We ran PET-OMat-S (machine-learned potential) on AgAuCa6Ga4 (space group No. 139) and found that its frequency of the lowest Γ-point optical mode (negative values denote imaginary frequencies) is 36.56 cm^-1.
We ran SevenNet-l3i5 (machine-learned potential) on AlHg3La (space group No. 107) ((001)-plane biaxial strain: +1%, cell clamped out of plane) and found that its frequency of the lowest Γ-point optical mode (negative values denote imaginary frequencies) is 10.06 cm^-1.
When MoN (space group No. 194) (-0.5% uniaxial strain parallel to [0001]) is calculated with r²SCAN, the frequency of the lowest Γ-point optical mode (negative values denote imaginary frequencies) is 115.3 cm^-1.
When Bi2O2S (space group No. 164) (biaxially strained by -1% in the (0001) plane) is calculated with PET-OMat-S (machine-learned potential), the frequency of the lowest Γ-point optical mode (negative values denote imaginary frequencies) is 66.90 cm^-1.
When Cu2HfLa (space group No. 123) is calculated with HSE, the frequency of the lowest Γ-point optical mode (negative values denote imaginary frequencies) is 63.13 cm^-1.
When CuLuOTe (space group No. 129) is calculated with SevenNet-0 (machine-learned potential), the frequency of the lowest Γ-point optical mode (negative values denote imaginary frequencies) is 36.54 cm^-1.
When AuCu2In (space group No. 123) is calculated with optPBE-vdW, the frequency of the lowest Γ-point optical mode (negative values denote imaginary frequencies) is 42.45 cm^-1.
When CdMg2Se4Zn (space group No. 115) is calculated with GGA-PBEsol, the frequency of the lowest Γ-point optical mode (negative values denote imaginary frequencies) is 40.13 cm^-1, the average high-frequency dielectric constant is 5.973, the isotropically averaged refractive index n(λ → ∞) is 2.444 and the linear birefringence (e-ray index minus o-ray index) is -0.027.
When SnHfSi2O8 (space group Cmm2) is calculated with r²SCAN, the frequency of the lowest Γ-point optical mode (negative values denote imaginary frequencies) is 89.33 cm^-1, the mean κ_lat (T = 300 K) is 9.048 W/m-K and the average κ_L at 300 K (isotopically pure) is 9.115 W/m-K.
We ran r²SCAN on Be2CdS5Zn2 (space group No. 160) (4 GPa) and found that its frequency of the lowest Γ-point optical mode (negative values denote imaginary frequencies) is 39.74 cm^-1, its average high-frequency dielectric constant is 5.349, its isotropically averaged refractive index n(λ → ∞) is 2.313 and its linear birefringence (e-ray index minus o-ray index) is 0.077.
When Ge2P3SbZn2 (space group No. 5) is calculated with PET-MAD-S 1.6 (machine-learned potential), the frequency of the lowest Γ-point optical mode (negative values denote imaginary frequencies) is 82.13 cm^-1.
We ran HSE on Sc6As2PS3 (space group C2/m) and found that its frequency of the lowest Γ-point optical mode (negative values denote imaginary frequencies) is 128.1 cm^-1.
We ran GGA-PBEsol on NaSbSe2 (space group No. 166) and found that its frequency of the lowest Γ-point optical mode (negative values denote imaginary frequencies) is 77.54 cm^-1, its κ_ph ∥ c at 300 K is 1.080 W/m-K and its average κ_L at 300 K (isotopically pure) is 1.517 W/m-K.
When OTa6 (space group No. 12) (20 GPa) is calculated with r²SCAN, the frequency of the lowest Γ-point optical mode (negative values denote imaginary frequencies) is 103.8 cm^-1.
When Al3BN4 (space group No. 215) (biaxially strained by -0.5% in the (110) plane) is calculated with r²SCAN+D4, the frequency of the lowest Γ-point optical mode (negative values denote imaginary frequencies) is 351.5 cm^-1, the average high-frequency dielectric constant is 4.467 and the isotropically averaged refractive index n(λ → ∞) is 2.114.
When CNORb (space group No. 160) is calculated with r²SCAN, the frequency of the lowest Γ-point optical mode (negative values denote imaginary frequencies) is 110.5 cm^-1.
We ran r²SCAN on HgSTe4Zn4 (space group No. 160) (+1% uniaxial strain parallel to [1-100]) and found that its frequency of the lowest Γ-point optical mode (negative values denote imaginary frequencies) is 18.95 cm^-1.
We ran GGA-PBEsol on AuCoPSr2 (space group No. 123) and found that its frequency of the lowest Γ-point optical mode (negative values denote imaginary frequencies) is -49.53 cm^-1.
We ran r²SCAN+D4 on CaCsP (space group No. 129) ((001)-plane biaxial strain: +1%, cell clamped out of plane) and found that its frequency of the lowest Γ-point optical mode (negative values denote imaginary frequencies) is 48.54 cm^-1, its average high-frequency dielectric constant is 5.249, its isotropically averaged refractive index n(λ → ∞) is 2.291 and its linear birefringence (e-ray index minus o-ray index) is -0.056.
We ran optB86b-vdW on H6Mg2Sr (space group No. 123) (8 GPa) and found that its frequency of the lowest Γ-point optical mode (negative values denote imaginary frequencies) is -74.23 cm^-1.
When Mg5S4Te (space group No. 119) (biaxially strained by +0.75% in the (001) plane) is calculated with SevenNet-0 (machine-learned potential), the frequency of the lowest Γ-point optical mode (negative values denote imaginary frequencies) is 50.32 cm^-1.
When AsGeRu2Sr (space group No. 107) is calculated with GGA-PBEsol, the frequency of the lowest Γ-point optical mode (negative values denote imaginary frequencies) is 120.9 cm^-1.
We ran HSE on AcClS (space group No. 216) (biaxially strained by +0.5% in the (111) plane) and found that its frequency of the lowest Γ-point optical mode (negative values denote imaginary frequencies) is 148.8 cm^-1.
When Ti2ZnN (space group P63/mmc) is calculated with GGA-PBEsol, the frequency of the lowest Γ-point optical mode (negative values denote imaginary frequencies) is 84.57 cm^-1.